Crystal & Symmetry & System & Theory & Remark & Result \\
\hline
(110) NiAl with 4.3 Cl nm⁻² on its terrace & - & etch step *NiCl + *Cl → NiCl2(g) (the Ni is an adatom, and takes Cl from the terrace), 0.92 nm² cell & rev-vdW-DF2//r2SCAN+rVV10 & not checked against measurements; the open-shell product is less sure & reaction energy to the separated products 2.94 eV; desorption energy of the gas-phase product from its most stable adsorbed configuration found 3.08 eV \\
zincblende AlN with 6.25% Hf and 2.08% charge-compensating vacancies on the cation sublattice & - & stress-free, one quasi-random Al44Hf3N48 cell & r2SCAN+rVV10 & - & average AIM (Bader) charge of Al 2.49 e; average AIM (Bader) charge of Hf 2.30 e; average AIM (Bader) charge of N -2.43 e \\
hexagonal Al1 N1 & P6$_{3}$mc & wurtzite structure, under a constant hydrostatic pressure of 4 GPa, in shear on (0001) along [1-100], other stresses relaxed, stress and strain counted from the hydrostatic state & r²SCAN & not checked against measurements & ideal shear strength τ$_{max}$ (first peak of true stress vs. strain) 21.5 GPa; engineering shear strain at peak shear stress 28 % \\
monoclinic (P21/c) HfO2 with Y on 6.25% of the cation sites and compensating vacancies on 1.56% of the O sites & - & clamped to the polar phase's (001) plane at 0% biaxial strain, in its own lowest orientation, one quasi-random Hf30Y2O63 cell & r2SCAN+rVV10 & - & mass density 9.878 g/cm3; effective polar phonon frequency ω$_{eff}$ 343 cm-1 \\